crystal, symmetry, theory, result
NbAg3O4, "Pmn21, No. 31", r²SCAN, field gradient Vzz (Nb) 2.39 ×10²¹ V/m²; field gradient's asymmetry (Nb) 0.54; quadrupole coupling size (Nb) 18.5 MHz; highest NQR line (Nb) 3.01 MHz
Al2FeTi6, "P-62m, No. 189", r²SCAN, field gradient Vzz (Fe) 9.10 ×10²¹ V/m²; field gradient's asymmetry (Fe) 0.02; field gradient Vzz (Al) 2.78 ×10²¹ V/m²; field gradient's asymmetry (Al) 0.07; quadrupole coupling size (Al) 9.86 MHz; highest NQR line (Al) 2.96 MHz
Zn5NiTi6, "Immm, No. 71", r²SCAN, field gradient Vzz (Ni) 1.61 ×10²¹ V/m²; field gradient's asymmetry (Ni) 0.25; quadrupole coupling size (Ni) 6.31 MHz; highest NQR line (Ni) 3.19 MHz
Cs2Ag3Br5, C2/m, r²SCAN+rVV10, field gradient Vzz (Cs) 3.51 ×10²¹ V/m²; field gradient's asymmetry (Cs) 0.98; quadrupole coupling size (Cs) 0.291 MHz; highest NQR line (Cs) 0.056 MHz